Calculations on a surface Ti atom (bonded to 9 Ti, and to 2 O of the adsorbate; 0.2 Å above the adsorbate-free surface's top heavy atom; one of 2 alike) beside reacted RuO4 (split into ORu (on Ti) and 3 × O (on Ti)) on bare Ti(0001) (coverage 0.84 per nm²) with RPBE ΔSCF on r2SCAN+rVV10 geometries (remark: its lab check passed, but had no case like this; other products may be lower) yield a core-level Ti 2p3/2 binding energy (from the Fermi level, calibrated to one measured line) of 454.23 eV and a core-level Ti 2p3/2 binding-energy shift (relative to the substrate's own line) of 0.49 eV.

Calculations on a surface Ti atom (bonded to 5 N, and to Cl and W of the adsorbate; level with the adsorbate-free surface's top heavy atom) beside reacted WCl6 (split into Cl4W (on N and Ti) and 2 × Cl (on Ti)) on pristine TiN (100) facet (surface coverage 0.86 nm⁻²) with RPBE ΔSCF on r2SCAN+rVV10 geometries (remark: its lab check passed, but had no case like this; its calibration, in a metal, may not carry over; other products may be lower) yield a core-level Ti 2p3/2 binding energy (from the Fermi level, calibrated to one measured line) of 454.81 eV.

With r2SCAN ΔSCF on r2SCAN+rVV10 geometries, we obtain for a Ti atom (in C6H14O2Ti; bonded to 2 O, and to 2 O of the surface) of the adsorbed product of the step O-H* + O-Ti(OiPr)3* → (O)2Ti(OiPr)2* + iPrOH (earlier: Ti(OiPr)4 binds at O-H and loses OiPr as iPrOH) on amorphous InGaZnO4 with 6.9 OH per nm² (coverage 0.86 per nm²) (remark: its lab check passed, but had no case like this; one small patch, and a learned potential made the glass; the surface is metastable, as it has a lower form; its calibration, in a metal, may not carry over; the product may have lower forms; less sure for a transition metal in a compound) a core-level Ti 2p3/2 binding energy (from the vacuum level of the adsorbate-free surface, calibrated to one measured line) of 461.76 eV.

With LAK ΔSCF on r2SCAN geometries, we obtain for a Ti atom (bonded to 2 N at 2.07 Å, 3 O at 2.07 to 2.29 Å and 1 F at 2.22 Å; bonded to the added F; in the electrode's outer plane that the polarization points towards) at F on N's site (1.0 Å into the electrode from the electrode's outer plane that the polarization points towards) in a stack of TiN(111)–orthorhombic Hf₀.₅Zr₀.₅O₂–TiN(111) sandwich structure with its oxygen content raised by 5.6 atoms/nm² (remark: atoms' shifts narrowly missed their lab check; one small model of the interface; the oxide has a head-to-head domain wall) a core-level Ti 2p3/2 binding energy (from the Fermi level, calibrated to one measured line) of 454.44 eV and a core-level Ti 2p binding-energy shift (relative to the mean line inside the electrode without the defect) of -0.58 eV.

With r2SCAN ΔSCF on r2SCAN+rVV10 geometries, we obtain for a surface Ti atom (bonded to 5 O, and to S of the adsorbate; 1.6 Å below the adsorbate-free surface's top heavy atom) beside intact adsorbed HexSH on hydroxylated anatase TiO₂(001) surface (4.7 terminal OH/nm²) (surface coverage 0.78 nm⁻²) (remark: its lab check passed, but had no case like this; the real surface's full reconstruction is left out; its calibration, in a metal, may not carry over; less sure for a transition metal in a compound) a core-level Ti 2p3/2 binding energy (from the vacuum level of the adsorbate-free surface, calibrated to one measured line) of 463.32 eV.

Calculations on a Ti atom (bonded to 1 O at 2.02 Å and 4 N at 2.04 to 2.17 Å; 2.2 Å from the defect's centre; in the electrode's outer plane against the amorphous HfO2) at an N vacancy (in the electrode's outer plane against the amorphous HfO2) in a stack of MIM capacitor with TiN(001) electrodes, amorphous HfO₂ and amorphous SiO₂ dielectrics and 1.7 added O per nm² with r2SCAN ΔSCF (remark: atoms' shifts narrowly missed their lab check; one small model of the interface; the stack has a lower, rebuilt form) yield a core-level Ti 2p3/2 binding energy (from the Fermi level, calibrated to one measured line) of 455.13 eV and a core-level Ti 2p binding-energy shift (relative to the mean line inside the electrode without the defect) of 0.00 eV.

With r2SCAN ΔSCF on r2SCAN+rVV10 geometries, we obtain for a Ti atom (bonded to 4 N, and to N of the surface) of intact adsorbed Ti(NMe2)4 on pristine GaN (10-10) facet (surface coverage 1.01 nm⁻²) (remark: its lab check passed, but had no case like this; partly dissociated, with a bond stretched by over 18%; its calibration, in a metal, may not carry over; less sure, as electrons probably drifted into a level that the hole pulls down; less sure for a transition metal in a compound) a core-level Ti 2p3/2 binding energy (from the vacuum level of the adsorbate-free surface, calibrated to one measured line) of 461.54 eV.

With PBEsol ΔSCF on r2SCAN+rVV10 geometries, we obtain for a Ti atom (bonded to 4 O, and to O of the surface) of intact adsorbed Ti(OiPr)4 on amorphous Al2O3 with 7.2 OH per nm² (coverage 0.45 per nm²) (remark: its lab check passed, but had no case like this; one small patch, and a learned potential made the glass; the surface is metastable, as it has a lower form; its calibration, in a metal, may not carry over; a bond of the surface opens; less sure, as electrons probably drifted into a level that the hole pulls down; less sure for a transition metal in a compound) a core-level Ti 2p3/2 binding energy (from the vacuum level of the adsorbate-free surface, calibrated to one measured line) of 462.72 eV.

With PBEsol ΔSCF on r2SCAN+rVV10 geometries, we obtain for a Ti atom (in Cl3Ti; bonded to 3 Cl, and to 3 Ag of the surface) of the adsorbed product of the step TiCl4 → TiCl3* + Cl* on bare (111)-oriented silver surface (surface coverage 0.87 nm⁻²) (remark: its lab check passed, but had no case like this; its calibration, in a metal, may not carry over; the product may have lower forms; less sure for a transition metal in a compound) a core-level Ti 2p3/2 binding energy (from the Fermi level, calibrated to one measured line) of 455.23 eV.

With r2SCAN ΔSCF on r2SCAN+rVV10 geometries, we obtain for a Ti atom (in Br3Ti; bonded to 3 Br, and to 4 Si and 3 Co of the surface) of reacted TiBr4 (split into Br3Ti (on Co and Si) and Br (on Co and Si)) on adsorbate-free CoSi₂(111) cut to expose an intact Si-Co-Si sandwich layer (surface coverage 0.91 nm⁻²) (remark: its lab check passed, but had no case like this; its calibration, in a metal, may not carry over; other products may be lower; less sure for a transition metal in a compound) a core-level Ti 2p3/2 binding energy (from the Fermi level, calibrated to one measured line) of 454.71 eV.

Calculations on a surface Ti atom (bonded to H and 8 Si, and to Si of the adsorbate; level with the adsorbate-free surface's top heavy atom; one of 2 alike) beside intact adsorbed SiH3 on bare C54-TiSi2(001) (coverage 0.64 per nm²) with PBEsol ΔSCF on r2SCAN+rVV10 geometries (remark: its lab check passed, but had no case like this; the thin slab distorts; the surface is metastable, as it has a lower form; its calibration, in a metal, may not carry over) yield a core-level Ti 2p3/2 binding energy (from the Fermi level, calibrated to one measured line) of 453.86 eV.

With r2SCAN ΔSCF on r2SCAN+rVV10 geometries, we obtain for a Ti atom (bonded to 4 N, and to 2 O of the surface) of intact adsorbed Ti(NMe2)4 on 0.5 ML O(3-fold hollow)/Mo(110)-(2×1) (surface coverage 0.89 nm⁻²) (remark: its lab check passed, but had no case like this; its calibration, in a metal, may not carry over; at best metastable, as a reacted form is lower; less sure for a transition metal in a compound) a core-level Ti 2p3/2 binding energy (from the Fermi level, calibrated to one measured line) of 455.55 eV.

Calculations on a Ti atom (in Cl3Ti; bonded to 3 Cl, and to S of the surface) of the adsorbed product of the step S-H* + TiCl4 → S-TiCl3* + HCl on zinc-blende ZnS(110) with 1 H₂S per top Zn (⅓ dissociated into SH and H) (surface coverage 0.82 nm⁻²) with r2SCAN ΔSCF on r2SCAN+rVV10 geometries (remark: its lab check passed, but had no case like this; the surface is metastable, as it has a lower form; its calibration, in a metal, may not carry over; the product may have lower forms; less sure, as electrons probably drifted into a level that the hole pulls down; less sure for a transition metal in a compound) yield a core-level Ti 2p3/2 binding energy (from the vacuum level of the adsorbate-free surface, calibrated to one measured line) of 461.75 eV.

With HSE06 ΔSCF on r2SCAN+rVV10 geometries, we obtain for a Ti atom (in Cl3Ti; bonded to 3 Cl, and to 2 O of the surface) of the adsorbed product of the step TiCl4 → TiCl3* + Cl* on pristine MgO (100) facet (surface coverage 0.71 nm⁻²) (remark: its lab check passed, but had no case like this; its calibration, in a metal, may not carry over; the product may have lower forms; less sure, as electrons probably drifted into a level that the hole pulls down; less sure for a transition metal in a compound) a core-level Ti 2p3/2 binding energy (from the vacuum level of the adsorbate-free surface, calibrated to one measured line) of 461.87 eV.